## gaseous Fe(C4H6)(CO)2, name: (butadiene)dicarbonyliron
G0W0@ωB97X-D3(BJ)//ωB97X-D3(BJ) results
remark: not checked against measurements; a ground state's spin is unsure
E_B of occupied level 25 (numbered from the HOMO, degenerate levels grouped): 23.0 eV
E_B of occupied level 26 (numbered from the HOMO, degenerate levels grouped): 25.7 eV
E_B of occupied level 27 (numbered from the HOMO, degenerate levels grouped): 34.8 eV

## α-alumina (space group No. 167), H interstitial adjacent to F at the O position, M_tot = 1 μ_B at q = +1, M_tot = 0 μ_B at q = 0
HISS results
remark: one charge is never the lowest (negative U); such values missed their lab check
vertical PL energy, conduction band electron captured by the defect at q = +1: 1.91 eV
vertical photoionization energy for electron emission from charge state 0: 8.09 eV
classical (Franck-Condon) emission energy for radiative hole capture at charge 0: 1.35 eV
vertical photoionisation energy for hole release from charge state +1: 7.53 eV

## an O vacancy near the interface of amorphous ZrO2 on amorphous SiO2, 4.1 Å into the amorphous SiO2 from interface 2, at a site bonded to 2 Si
HSE06 results
remark: one site in one model; a metastable level; this method missed its lab check
thermodynamic transition level ε(+1/0) relative to the valence band maximum of amorphous ZrO2: 1.30 eV
depth of the (+1/0) defect level below the conduction band edge of amorphous ZrO2: 3.76 eV
thermodynamic transition level ε(+1/0) relative to the valence band maximum of amorphous SiO2: 1.80 eV
depth of the (+1/0) defect level below the conduction band edge of amorphous SiO2: 5.67 eV

## decomposition of MoOCl4* to MoOCl3* + Cl* over silicon-terminated Mo3Si(110) with preadsorbed iodine (5.2 atoms/nm²), supercell area of 1.35 nm²
optB88-vdW//rev-vdW-DF2 results
remark: the same calculation in rev-vdW-DF2 missed its lab check on clean surfaces' barriers; any barrier to entering the layer is left out; only an estimate, as no saddle converged
saddle-point energy with respect to the gaseous reactant: -1.94 eV

## Al(C2H5)3 + HBr → Al(C2H5)2Br + C2H6 (gas-phase protonolysis)
transition-state theory with Eckart tunneling on ωB97M-V//ωB97X-D3(BJ) results
remark: this method missed its lab check on rates; overstated, as the saddle lies below the reactants
log10 k at 100 °C (high-pressure limit, k in cm³ molecule⁻¹ s⁻¹): -12.8
log10 k at 200 °C (high-pressure limit, k in cm³ molecule⁻¹ s⁻¹): -12.9
log10 k at 300 °C (high-pressure limit, k in cm³ molecule⁻¹ s⁻¹): -12.9
log10 k at 400 °C (high-pressure limit, k in cm³ molecule⁻¹ s⁻¹): -12.9

## Si(111), with one CH3 on each top Si atom, F atom (bonded to C of the surface) of reacted F2 (split into CH3F (with CH3 from the slab, with no bond to the surface) and F (on Si)), coverage 0.87 per nm²
r²SCAN+rVV10 results
remark: other products may be lower
adsorbate–surface F–C bond length: 1.39 Å
height above the topmost non-hydrogen atom of the adsorbate-free surface: 2.3 Å

## the reaction Ti(CH3)2Cp2* → Ti(cyclo[CCHCHCHCH])(CH3)2(Cp)* + H* on Si-terminated C54-TiSi2(111) precovered with 8.8 Cl per nm², 1.82 nm² cell
r²SCAN+rVV10//rev-vdW-DF2 results
remark: the same calculation in rev-vdW-DF2 missed its lab check on clean surfaces' barriers; the barrier may be far too high, as the path may not begin at the reactant's lowest pose; the surface itself rearranges; counts from the reactant's rearranged layer; the top may be too high, as its layer is in a higher form than the reactant's; may include a further rebuilding of the surface
saddle-point energy with respect to the gaseous reactant: 2.22 eV

## the reaction MoH2Cp2* → MoHCp2* + H* on Mo(321) precovered with 10.8 H per nm², 1.67 nm² cell
r²SCAN+rVV10//rev-vdW-DF2 results
remark: the same calculation in rev-vdW-DF2 missed its lab check on clean surfaces' barriers
saddle-point energy with respect to the gaseous reactant: -3.47 eV
ΔE_a,app (covered − clean), with gas-phase reference states: 1.53 eV